Task: estimate the DD-PBE0 on HSE06 geometries result for a nearest-neighbor $\mathrm{Mg_{Al}}$–$\mathrm{Si_{Al}}$ pair in AlN (charge +1, spin 1/2, about C1 symmetry, nucleus: N with 3 Al at 1.90 to 1.91 Å and 1 Mg at 2.24 Å, with the most spin).
Answer: isotropic ¹⁴N hyperfine coupling a 16.1 MHz, axial ¹⁴N hyperfine coupling b (A∥ = a + 2b) 31.0 MHz, quadrupole coupling eQVzz/h of ¹⁴N 5.16 MHz and net spin on the atom (in its Voronoi cell) 0.654 electrons